DFT results

free pair of neutral tungsten and lead atoms, lowest electronic state found, relative to the separate atoms by scalar-relativistic Hartree-Fock (remark: not checked against measurements; lacks spin-orbit coupling, which matters here) => interatomic potential energy U(r) at r = 2 Å 6.574 eV, interatomic potential energy U(r) at r = 2.2 Å 2.742 eV, interatomic potential energy U(r) at r = 2.4 Å 1.012 eV, interatomic potential energy U(r) at r = 2.6 Å 0.164 eV
free pair of neutral chlorine and nickel atoms, lowest electronic state found, relative to the separate atoms by scalar-relativistic ωB97M-V (remark: not checked against measurements) => interatomic potential energy U(r) at r = 1.1 Å 35.68 eV, interatomic potential energy U(r) at r = 1.2 Å 21.57 eV, interatomic potential energy U(r) at r = 1.3 Å 12.27 eV, interatomic potential energy U(r) at r = 1.4 Å 6.126 eV, interatomic potential energy U(r) at r = 1.5 Å 2.104 eV, interatomic potential energy U(r) at r = 1.6 Å -0.476 eV
free pair of neutral cadmium and hafnium atoms, lowest electronic state found, relative to the separate atoms by scalar-relativistic r2SCAN (remark: not checked against measurements; lacks spin-orbit coupling, which matters here) => interatomic potential energy U(r) at r = 1.8 Å 9.720 eV, interatomic potential energy U(r) at r = 2 Å 4.438 eV, interatomic potential energy U(r) at r = 2.2 Å 1.862 eV, interatomic potential energy U(r) at r = 2.4 Å 0.518 eV, interatomic potential energy U(r) at r = 2.6 Å -0.090 eV, interatomic potential energy U(r) at r = 2.8 Å -0.323 eV
free pair of neutral calcium and technetium atoms, lowest electronic state found, relative to the separate atoms by scalar-relativistic CCSD(T) (remark: not checked against measurements; less sure, as one determinant describes the pair poorly) => interatomic potential energy U(r) at r = 1.8 Å 2.796 eV, interatomic potential energy U(r) at r = 2 Å 1.006 eV
free pair of neutral chlorine and gold atoms, lowest electronic state found, relative to the separate atoms by scalar-relativistic MP2 (remark: not checked against measurements) => interatomic potential energy U(r) at r = 1.1 Å 85.54 eV, interatomic potential energy U(r) at r = 1.2 Å 53.36 eV, interatomic potential energy U(r) at r = 1.3 Å 32.89 eV, interatomic potential energy U(r) at r = 1.4 Å 19.61 eV, interatomic potential energy U(r) at r = 1.5 Å 10.94 eV, interatomic potential energy U(r) at r = 1.6 Å 5.306 eV
free pair of neutral silicon and calcium atoms, lowest electronic state found, relative to the separate atoms by scalar-relativistic CCSD(T) (remark: not checked against measurements) => interatomic potential energy U(r) at r = 0.15 Å 9941.8 eV, interatomic potential energy U(r) at r = 0.2 Å 5703.4 eV, interatomic potential energy U(r) at r = 0.25 Å 3599.4 eV, interatomic potential energy U(r) at r = 0.3 Å 2465.5 eV, interatomic potential energy U(r) at r = 0.35 Å 1757.6 eV, interatomic potential energy U(r) at r = 0.4 Å 1240.9 eV
free pair of neutral argon and mercury atoms, lowest electronic state found, relative to the separate atoms by scalar-relativistic CCSD(T) (remark: not checked against measurements) => interatomic potential energy U(r) at r = 1.6 Å 17.21 eV, interatomic potential energy U(r) at r = 1.8 Å 8.806 eV, interatomic potential energy U(r) at r = 2 Å 4.650 eV, interatomic potential energy U(r) at r = 2.2 Å 2.499 eV, interatomic potential energy U(r) at r = 2.4 Å 1.346 eV, interatomic potential energy U(r) at r = 2.6 Å 0.715 eV
free pair of neutral potassium and rubidium atoms, lowest electronic state found, relative to the separate atoms by scalar-relativistic Hartree-Fock (remark: not checked against measurements) => interatomic potential energy U(r) at r = 2 Å 7.098 eV, interatomic potential energy U(r) at r = 2.2 Å 4.172 eV, interatomic potential energy U(r) at r = 2.4 Å 2.588 eV, interatomic potential energy U(r) at r = 2.6 Å 1.705 eV, interatomic potential energy U(r) at r = 2.8 Å 1.176 eV, interatomic potential energy U(r) at r = 3 Å 0.830 eV
free pair of neutral molybdenum and mercury atoms, lowest electronic state found, relative to the separate atoms by scalar-relativistic CCSD(T) (remark: not checked against measurements) => interatomic potential energy U(r) at r = 2.4 Å 0.681 eV, interatomic potential energy U(r) at r = 2.6 Å 0.067 eV, interatomic potential energy U(r) at r = 2.8 Å -0.160 eV
free pair of neutral chromium and arsenic atoms, lowest electronic state found, relative to the separate atoms by scalar-relativistic ωB97M-V (remark: not checked against measurements) => interatomic potential energy U(r) at r = 1.2 Å 42.61 eV, interatomic potential energy U(r) at r = 1.3 Å 26.95 eV, interatomic potential energy U(r) at r = 1.4 Å 17.06 eV, interatomic potential energy U(r) at r = 1.5 Å 10.15 eV, interatomic potential energy U(r) at r = 1.6 Å 5.702 eV, interatomic potential energy U(r) at r = 1.8 Å 0.898 eV
free pair of neutral iron and lanthanum atoms, lowest electronic state found, relative to the separate atoms by scalar-relativistic ωB97M-V (remark: not checked against measurements) => interatomic potential energy U(r) at r = 1.3 Å 26.70 eV, interatomic potential energy U(r) at r = 1.4 Å 14.67 eV, interatomic potential energy U(r) at r = 1.5 Å 7.361 eV, interatomic potential energy U(r) at r = 1.6 Å 3.110 eV, interatomic potential energy U(r) at r = 1.8 Å -0.231 eV, interatomic potential energy U(r) at r = 2 Å -1.202 eV
free pair of neutral fluorine and potassium atoms, lowest electronic state found, relative to the separate atoms by scalar-relativistic LDA (remark: not checked against measurements) => interatomic potential energy U(r) at r = 0.4 Å 806.0 eV, interatomic potential energy U(r) at r = 0.45 Å 609.1 eV, interatomic potential energy U(r) at r = 0.5 Å 460.3 eV, interatomic potential energy U(r) at r = 0.6 Å 254.4 eV, interatomic potential energy U(r) at r = 0.7 Å 141.5 eV, interatomic potential energy U(r) at r = 0.8 Å 80.83 eV
an isolated pair of neutral K and Ti atoms, lowest electronic state found, relative to the separate atoms by scalar-relativistic LDA (remark: not checked against measurements) => interatomic potential energy U(r) at r = 0.5 Å 877.6 eV, interatomic potential energy U(r) at r = 0.6 Å 524.1 eV, interatomic potential energy U(r) at r = 0.7 Å 318.5 eV, interatomic potential energy U(r) at r = 0.8 Å 190.6 eV, interatomic potential energy U(r) at r = 0.9 Å 118.8 eV, interatomic potential energy U(r) at r = 1 Å 79.15 eV
free pair of neutral chromium and selenium atoms, lowest electronic state found, relative to the separate atoms by scalar-relativistic MP2 (remark: not checked against measurements) => interatomic potential energy U(r) at r = 0.9 Å 173.5 eV, interatomic potential energy U(r) at r = 1 Å 107.0 eV, interatomic potential energy U(r) at r = 1.1 Å 68.52 eV, interatomic potential energy U(r) at r = 1.2 Å 43.30 eV, interatomic potential energy U(r) at r = 1.3 Å 26.76 eV, interatomic potential energy U(r) at r = 1.4 Å 15.97 eV
an isolated pair of neutral Si and Fe atoms, lowest electronic state found, relative to the separate atoms by scalar-relativistic ωB97M-V (remark: not checked against measurements) => interatomic potential energy U(r) at r = 1.1 Å 34.56 eV, interatomic potential energy U(r) at r = 1.2 Å 21.61 eV, interatomic potential energy U(r) at r = 1.3 Å 13.23 eV, interatomic potential energy U(r) at r = 1.4 Å 7.833 eV, interatomic potential energy U(r) at r = 1.5 Å 4.353 eV, interatomic potential energy U(r) at r = 1.6 Å 1.854 eV
free pair of neutral chromium and gallium atoms, lowest electronic state found, relative to the separate atoms by scalar-relativistic CCSD(T) (remark: not checked against measurements) => interatomic potential energy U(r) at r = 0.25 Å 7995.9 eV, interatomic potential energy U(r) at r = 0.3 Å 5183.8 eV, interatomic potential energy U(r) at r = 0.35 Å 3554.4 eV, interatomic potential energy U(r) at r = 0.4 Å 2505.4 eV, interatomic potential energy U(r) at r = 0.45 Å 1728.4 eV, interatomic potential energy U(r) at r = 0.5 Å 1218.0 eV
free pair of neutral chlorine and cobalt atoms, lowest electronic state found, relative to the separate atoms by scalar-relativistic MP2 (remark: not checked against measurements) => interatomic potential energy U(r) at r = 1.8 Å -3.040 eV
an isolated pair of neutral K and W atoms, lowest electronic state found, relative to the separate atoms by scalar-relativistic CCSD(T) (remark: not checked against measurements; lacks spin-orbit coupling, which matters here) => interatomic potential energy U(r) at r = 1 Å 144.5 eV, interatomic potential energy U(r) at r = 1.1 Å 93.97 eV, interatomic potential energy U(r) at r = 1.2 Å 62.39 eV, interatomic potential energy U(r) at r = 1.3 Å 41.92 eV, interatomic potential energy U(r) at r = 1.4 Å 28.41 eV, interatomic potential energy U(r) at r = 1.5 Å 19.19 eV
free pair of neutral boron and platinum atoms, lowest electronic state found, relative to the separate atoms by scalar-relativistic r2SCAN (remark: not checked against measurements; lacks spin-orbit coupling, which matters here) => interatomic potential energy U(r) at r = 0.8 Å 116.2 eV, interatomic potential energy U(r) at r = 0.9 Å 65.84 eV, interatomic potential energy U(r) at r = 1 Å 36.38 eV, interatomic potential energy U(r) at r = 1.1 Å 18.84 eV, interatomic potential energy U(r) at r = 1.2 Å 8.215 eV, interatomic potential energy U(r) at r = 1.3 Å 1.745 eV
an isolated pair of neutral Mo and Ag atoms, lowest electronic state found, relative to the separate atoms by scalar-relativistic ωB97M-V (remark: not checked against measurements) => interatomic potential energy U(r) at r = 1.3 Å 54.68 eV, interatomic potential energy U(r) at r = 1.4 Å 36.33 eV, interatomic potential energy U(r) at r = 1.5 Å 24.28 eV, interatomic potential energy U(r) at r = 1.6 Å 16.00 eV, interatomic potential energy U(r) at r = 1.8 Å 6.573 eV, interatomic potential energy U(r) at r = 2 Å 2.088 eV
free pair of neutral chlorine and hafnium atoms, lowest electronic state found, relative to the separate atoms by scalar-relativistic ωB97M-V (remark: not checked against measurements) => interatomic potential energy U(r) at r = 0.3 Å 7160.8 eV, interatomic potential energy U(r) at r = 0.35 Å 4780.6 eV, interatomic potential energy U(r) at r = 0.4 Å 3310.1 eV, interatomic potential energy U(r) at r = 0.45 Å 2333.7 eV, interatomic potential energy U(r) at r = 0.5 Å 1668.5 eV, interatomic potential energy U(r) at r = 0.6 Å 907.7 eV
free pair of neutral arsenic and rubidium atoms, lowest electronic state found, relative to the separate atoms by scalar-relativistic LDA (remark: not checked against measurements) => interatomic potential energy U(r) at r = 0.7 Å 607.2 eV, interatomic potential energy U(r) at r = 0.8 Å 363.3 eV, interatomic potential energy U(r) at r = 0.9 Å 230.4 eV, interatomic potential energy U(r) at r = 1 Å 151.5 eV, interatomic potential energy U(r) at r = 1.1 Å 101.0 eV, interatomic potential energy U(r) at r = 1.2 Å 67.50 eV
free pair of neutral gallium and indium atoms, lowest electronic state found, relative to the separate atoms by scalar-relativistic MP2 (remark: not checked against measurements) => interatomic potential energy U(r) at r = 0.8 Å 438.5 eV, interatomic potential energy U(r) at r = 0.9 Å 277.2 eV, interatomic potential energy U(r) at r = 1 Å 172.5 eV, interatomic potential energy U(r) at r = 1.1 Å 107.0 eV, interatomic potential energy U(r) at r = 1.2 Å 67.08 eV, interatomic potential energy U(r) at r = 1.3 Å 42.59 eV
free pair of neutral aluminum and bismuth atoms, lowest electronic state found, relative to the separate atoms by scalar-relativistic CCSD(T) (remark: not checked against measurements; lacks spin-orbit coupling, which matters here) => interatomic potential energy U(r) at r = 1.6 Å 11.67 eV, interatomic potential energy U(r) at r = 1.8 Å 4.367 eV, interatomic potential energy U(r) at r = 2 Å 0.920 eV, interatomic potential energy U(r) at r = 2.2 Å -0.503 eV, interatomic potential energy U(r) at r = 2.4 Å -1.267 eV
free pair of neutral carbon and strontium atoms, lowest electronic state found, relative to the separate atoms by scalar-relativistic Hartree-Fock (remark: not checked against measurements) => interatomic potential energy U(r) at r = 0.125 Å 10668.6 eV, interatomic potential energy U(r) at r = 0.15 Å 7693.8 eV, interatomic potential energy U(r) at r = 0.2 Å 4463.8 eV, interatomic potential energy U(r) at r = 0.25 Å 2895.3 eV, interatomic potential energy U(r) at r = 0.3 Å 1968.8 eV, interatomic potential energy U(r) at r = 0.35 Å 1356.6 eV
an isolated pair of neutral Mn and As atoms, lowest electronic state found, relative to the separate atoms by scalar-relativistic LDA (remark: not checked against measurements) => interatomic potential energy U(r) at r = 0.25 Å 8680.9 eV, interatomic potential energy U(r) at r = 0.3 Å 5652.5 eV, interatomic potential energy U(r) at r = 0.35 Å 3895.1 eV, interatomic potential energy U(r) at r = 0.4 Å 2643.2 eV, interatomic potential energy U(r) at r = 0.45 Å 1829.4 eV, interatomic potential energy U(r) at r = 0.5 Å 1305.3 eV
free pair of neutral potassium and lanthanum atoms, lowest electronic state found, relative to the separate atoms by scalar-relativistic CCSD(T) (remark: not checked against measurements) => interatomic potential energy U(r) at r = 2.8 Å 0.262 eV, interatomic potential energy U(r) at r = 3 Å -0.038 eV
free pair of neutral silicon and antimony atoms, lowest electronic state found, relative to the separate atoms by scalar-relativistic LDA (remark: not checked against measurements; the basis may hold a barely bound electron too tightly) => interatomic potential energy U(r) at r = 0.4 Å 2482.1 eV
free pair of neutral rubidium and xenon atoms, lowest electronic state found, relative to the separate atoms by scalar-relativistic CCSD(T) (remark: not checked against measurements) => interatomic potential energy U(r) at r = 0.9 Å 399.8 eV, interatomic potential energy U(r) at r = 1 Å 270.5 eV, interatomic potential energy U(r) at r = 1.1 Å 189.3 eV, interatomic potential energy U(r) at r = 1.2 Å 134.9 eV, interatomic potential energy U(r) at r = 1.3 Å 97.49 eV, interatomic potential energy U(r) at r = 1.4 Å 71.33 eV
free pair of neutral barium and thallium atoms, lowest electronic state found, relative to the separate atoms by scalar-relativistic MP2 (remark: not checked against measurements; lacks spin-orbit coupling, which matters here) => interatomic potential energy U(r) at r = 1.2 Å 163.7 eV, interatomic potential energy U(r) at r = 1.3 Å 110.5 eV, interatomic potential energy U(r) at r = 1.4 Å 75.94 eV, interatomic potential energy U(r) at r = 1.5 Å 52.88 eV, interatomic potential energy U(r) at r = 1.6 Å 37.18 eV, interatomic potential energy U(r) at r = 1.8 Å 18.73 eV
an isolated pair of neutral C and Ti atoms, lowest electronic state found, relative to the separate atoms by scalar-relativistic LDA (remark: not checked against measurements) => interatomic potential energy U(r) at r = 0.8 Å 55.51 eV, interatomic potential energy U(r) at r = 0.9 Å 29.05 eV, interatomic potential energy U(r) at r = 1 Å 13.60 eV, interatomic potential energy U(r) at r = 1.1 Å 4.716 eV, interatomic potential energy U(r) at r = 1.2 Å -0.421 eV, interatomic potential energy U(r) at r = 1.3 Å -3.401 eV
free pair of neutral palladium and platinum atoms, lowest electronic state found, relative to the separate atoms by scalar-relativistic r2SCAN (remark: not checked against measurements) => interatomic potential energy U(r) at r = 0.9 Å 431.3 eV, interatomic potential energy U(r) at r = 1 Å 263.5 eV